{"compound": "low-density amorphous InGaZnO4 (5.24 g/cm³)", "system": "O atom (bonded to 2 Ga and 1 Zn; 3.71 Å from the defect) at interstitial H (charge +1; as a hydroxyl; nearest metals Ga at 2.5 Å, Zn at 2.5 Å, Zn at 2.9 Å, In at 3.1 Å and In at 3.4 Å)", "method": "HSE06 on r2SCAN geometries", "remark": "such values missed their lab check; a learned potential made the glass", "¹⁷O quadrupole coupling C_Q (eQV_zz/h) [MHz]": 3.91}